Computed values

compound; space group; case; functional; remark; work function [eV]; expt.
tetragonal Sn6InNi4 (100) surface; I-42m, #121; d_slab = 10.1 Å; r2SCAN meta-GGA; -; 4.47; -
AlB2-type VB2 (10-11) surface; -; d_slab = 3.9 Å; DFT (PBEsol); -; 4.89; VB2 (P6/mmm): work function 3.95 eV (Richardson work function, thermionic emission)
rhombohedral NiHfSi (10-11) surface; R-3m, #166; d_slab = 10.5 Å; HSE12s; -; 4.02; -
monoclinic PtV3N (100) surface; C2/m, #12; d_slab = 13.2 Å; r²SCAN+SOC; -; 4.91; -
tetragonal AlNi7 (100) surface; I4/mmm, #139; d_slab = 3.5 Å; r2SCAN meta-GGA; -; 4.84; -
tetragonal Zn2WTi5 (100) surface; I4/mmm, #139; d_slab = 9.0 Å; r2SCAN meta-GGA; -; 4.29; -
rhombohedral MnAgSe2 (11-20) surface; R3m, #160; d_slab = 7.3 Å; r2SCAN meta-GGA; not the ground state; 5.33; -
Al5Ni2Ti; -; film with its surfaces parallel to the (100) planes, ca. 8 Å thick, in the ordered crystal's own setting; OFR2; -; 4.47; -